Formula & Symmetry & Method & Mean distance from Zr to its 4 nearest neighbours [Å] \\
\hline
Zr3GeSi2N8 & Pm & PBE & 2.057 \\
Na4ZrSnSe6 & P1 & PBEsol & 2.619 \\
ZrSi2N4 & P21/m, monoclinic & PBE & 2.065 \\